Calculated properties

With CCSD(T)//ωB97X-D3(BJ), we obtain for the gas-phase dissociative electron attachment e⁻ + dmbd → CH3C(CH2)C(CH2)2⁻ + H (parent molecule: 2,3-dimethyl-1,3-butadiene) (remark: not checked against measurements) a reaction threshold energy from thermochemistry at 0 K of 3.21 eV.

With CCSD(T)//ωB97X-D3(BJ), we obtain for the reaction IrH2Cl(g) + e⁻ → IrHCl⁺(g) + H(g) + 2e⁻ (remark: not checked against measurements) a reaction threshold energy from thermochemistry at 0 K of 12.19 eV.

With B2GP-PLYP-D3(BJ)//ωB97X-D3(BJ), we obtain for the gas-phase dissociative ionization e⁻ + AuMe(PMe3) → AuMe + PMe3⁺ + 2 e⁻ (remark: not checked against measurements) a reaction threshold energy from thermochemistry at 0 K of 9.78 eV.

Calculations on the reaction RhF2Cl(g) + e⁻ → RhF2⁺(g) + Cl(g) + 2e⁻ with B2GP-PLYP-D3(BJ)//ωB97X-D3(BJ) (remark: not checked against measurements) yield a reaction threshold energy from thermochemistry at 0 K of 12.74 eV.